First-principles data

[HSE06 on r2SCAN geometries] amorphous InGaZnO4 with a low mass density of 4.75 g cm⁻³, Ga atom (bonded to 4 O; 3.10 Å from the defect) at interstitial H (charge -1; as a hydroxyl; nearest metals Zn at 2.4 Å, In at 2.5 Å, Zn at 2.5 Å, Zn at 2.9 Å and Ga at 3.1 Å) (remark: such values missed their lab check; a learned potential made the glass; metals trap two of the electrons, and in HSE06 such forms are almost never as stable as charge +1): quadrupole coupling C_Q of ⁷¹Ga = -23.5 MHz
[LAK on r2SCAN geometries] amorphous Ga2O3, Ga atom (bonded to 5 O; to 6 O without the defect; 2.65 Å from the defect) at interstitial H (charge -1; as a hydroxyl; nearest metals Ga at 2.4 Å, Ga at 2.5 Å, Ga at 2.5 Å, Ga at 2.6 Å and Ga at 2.7 Å) (remark: such values missed their lab check; a learned potential made the glass; metals trap two of the electrons, and in HSE06 such forms are almost never as stable as charge +1; includes a lasting rearrangement of the glass): quadrupole coupling C_Q of ⁷¹Ga = 19.8 MHz
[r2SCAN] amorphous In-Ga-Zn-O (In:Ga:Zn = 1:3:2), Ga atom (bonded to 4 O; 3.93 Å from the defect) at interstitial H (charge -1; as H on metal; nearest metals Zn at 1.8 Å, In at 1.8 Å, Ga at 2.6 Å, Zn at 2.9 Å and Zn at 3.0 Å) (remark: such values missed their lab check; a learned potential made the glass; usually not the lowest form at this charge; the sign means little, as η is near 1): quadrupole coupling C_Q of ⁷¹Ga = 9.2 MHz, field-gradient asymmetry η = 0.91
[HSE06 on r2SCAN geometries] amorphous In-Ga oxide (In:Ga = 1:2), Ga atom (bonded to 4 O; 3.32 Å from the defect) at interstitial H (charge +1; as a hydroxyl; nearest metals Ga at 2.4 Å, Ga at 2.4 Å, Ga at 2.7 Å, Ga at 2.8 Å and Ga at 3.0 Å) (remark: such values missed their lab check; a learned potential made the glass; includes a lasting rearrangement of the glass): quadrupole coupling C_Q of ⁷¹Ga = -17.9 MHz